Computed values

With SevenNet-0+D3(BJ) (machine-learned potential), we obtain for Ba2CaS3 [P-3m1] a Hill-averaged shear modulus GH of 25.44 GPa, an E_Hill of 65.53 GPa, an elastic stiffness coefficient c11 of 81.92 GPa, an elastic stiffness coefficient c12 of 33.20 GPa, an elastic stiffness coefficient c13 of 39.31 GPa and an elastic stiffness coefficient c33 of 75.48 GPa.
Calculations on hexagonal PdTi₆Se₂ [P-62m, hexagonal] with PET-OMat-S (machine-learned potential) yield a Hill-averaged shear modulus GH of 60.60 GPa, an E_Hill of 157.4 GPa, an elastic stiffness coefficient c11 of 216.2 GPa, an elastic stiffness coefficient c12 of 103.5 GPa, an elastic stiffness coefficient c13 of 85.74 GPa and an elastic stiffness coefficient c33 of 196.5 GPa.
Calculations on rhombohedral In₂Al₃AsBi₄ [R3m, rhombohedral] (keeping the In₂Al₃AsSb₄ lattice) with r²SCAN yield a Hill-averaged shear modulus GH of 23.35 GPa, an E_Hill of 62.16 GPa, an elastic stiffness coefficient c11 of 97.36 GPa, an elastic stiffness coefficient c12 of 46.76 GPa, an elastic stiffness coefficient c13 of 39.18 GPa and an elastic stiffness coefficient c33 of 106.4 GPa.
With SevenNet-0 (machine-learned potential), we obtain for tetragonal AlAuSiSe₄ [I-4, tetragonal] a Hill-averaged shear modulus GH of 15.56 GPa, an E_Hill of 40.52 GPa, an elastic stiffness coefficient c11 of 47.86 GPa, an elastic stiffness coefficient c12 of 23.05 GPa, an elastic stiffness coefficient c13 of 29.11 GPa and an elastic stiffness coefficient c33 of 50.93 GPa.
With MACE-MPA-0 (machine-learned potential), we obtain for orthorhombic PtPbO₃ [Cmcm, orthorhombic] a Hill-averaged shear modulus GH of 32.58 GPa, an E_Hill of 86.45 GPa, a ν (Hill average) of 0.327, a longitudinal wave velocity of the polycrystalline aggregate of 3.428 km/s, a transverse sound velocity vt of the polycrystalline aggregate of 1.739 km/s and a θD from elastic constants of 241.4 K.
Calculations on Zr2MoSiC4 [P3m1] with MACE-MPA-0 (machine-learned potential) yield a Hill-averaged shear modulus GH of 39.06 GPa, an E_Hill of 108.4 GPa, an elastic stiffness coefficient c11 of 216.2 GPa, an elastic stiffness coefficient c12 of 129.8 GPa, an elastic stiffness coefficient c13 of 119.4 GPa and an elastic stiffness coefficient c33 of 277.5 GPa.
Calculations on HfGeN2O [I4mm] with GGA-PBEsol yield a Hill-averaged shear modulus GH of 33.15 GPa, an E_Hill of 92.58 GPa, an elastic stiffness coefficient c11 of 168.9 GPa, an elastic stiffness coefficient c12 of 162.1 GPa, an elastic stiffness coefficient c13 of 96.82 GPa and an elastic stiffness coefficient c33 of 300.7 GPa.
With PET-MAD-S 1.6 (machine-learned potential), we obtain for tetragonal GeSc₂Te₄ [I-4, tetragonal] a Hill-averaged shear modulus GH of 5.06 GPa, an E_Hill of 13.96 GPa, an elastic stiffness coefficient c11 of 25.26 GPa, an elastic stiffness coefficient c12 of 17.37 GPa, an elastic stiffness coefficient c13 of 16.50 GPa and an elastic stiffness coefficient c33 of 24.15 GPa.
With EAM (force field), we obtain for tetragonal CuPt₂Mo [I4/mmm, tetragonal] a Hill-averaged shear modulus GH of 52.85 GPa, an E_Hill of 145.9 GPa, an elastic stiffness coefficient c11 of 224.4 GPa, an elastic stiffness coefficient c12 of 190.2 GPa, an elastic stiffness coefficient c13 of 185.5 GPa and an elastic stiffness coefficient c33 of 268.0 GPa.
Calculations on hexagonal Ti₄GeC₂Se [P-6m2, hexagonal] with PET-MAD-S 1.6 (machine-learned potential) yield a Hill-averaged shear modulus GH of 106.6 GPa, an E_Hill of 253.7 GPa, an elastic stiffness coefficient c11 of 255.8 GPa, an elastic stiffness coefficient c12 of 69.93 GPa, an elastic stiffness coefficient c13 of 81.78 GPa and an elastic stiffness coefficient c33 of 247.9 GPa.
Calculations on monoclinic W₂Nb₄Si₃Ge [Cm, monoclinic] with PET-MAD-S 1.6 (machine-learned potential) yield a Hill-averaged shear modulus GH of 108.7 GPa, an E_Hill of 274.8 GPa, a maximum zone-centre vibrational frequency of the computational cell of 437.8 1/cm, an energy relative to the Amm2 ordering of 0.404 meV/atom, a ν (Hill average) of 0.264 and a longitudinal wave velocity of the polycrystalline aggregate of 5.926 km/s.
With MACE-MPA-0+D3(BJ) (machine-learned potential), we obtain for orthorhombic InHg₂CuS₄ [Pmn2₁, orthorhombic] a Hill-averaged shear modulus GH of 15.67 GPa, an E_Hill of 43.31 GPa, a ν (Hill average) of 0.382, a longitudinal wave velocity of the polycrystalline aggregate of 3.620 km/s, a transverse sound velocity vt of the polycrystalline aggregate of 1.581 km/s and a θD from elastic constants of 185.7 K.
With PET-OMat-S (machine-learned potential), we obtain for tetragonal Pd₂Ni₂Ba₂Sb₃ [I-4m2, tetragonal] a Hill-averaged shear modulus GH of 24.65 GPa, an E_Hill of 65.59 GPa, an elastic stiffness coefficient c11 of 99.26 GPa, an elastic stiffness coefficient c12 of 35.17 GPa, an elastic stiffness coefficient c13 of 52.74 GPa and an elastic stiffness coefficient c33 of 105.4 GPa.
With SevenNet-0 (machine-learned potential), we obtain for monoclinic Sn₂Ti₅ZrO [Cm, monoclinic] a Hill-averaged shear modulus GH of 25.92 GPa, an E_Hill of 72.38 GPa, a ν (Hill average) of 0.396, a longitudinal wave velocity of the polycrystalline aggregate of 4.860 km/s, a transverse sound velocity vt of the polycrystalline aggregate of 2.015 km/s and a θD from elastic constants of 264.6 K.
Calculations on orthorhombic Co₁₃Cr₃ [Amm2, orthorhombic] with PET-OMat-S (machine-learned potential) yield a Hill-averaged shear modulus GH of 107.8 GPa, an E_Hill of 258.1 GPa, a ν (Hill average) of 0.197, a longitudinal wave velocity of the polycrystalline aggregate of 5.678 km/s, a transverse sound velocity vt of the polycrystalline aggregate of 3.489 km/s and a θD from elastic constants of 518.6 K.
Calculations on hexagonal TaNaO₂ [P6₃/mmc, hexagonal] with DFT-LDA yield a Hill-averaged shear modulus GH of 122.6 GPa, an E_Hill of 299.4 GPa, an elastic stiffness coefficient c11 of 437.1 GPa, an elastic stiffness coefficient c12 of 121.0 GPa and an elastic stiffness coefficient c13 of 68.33 GPa.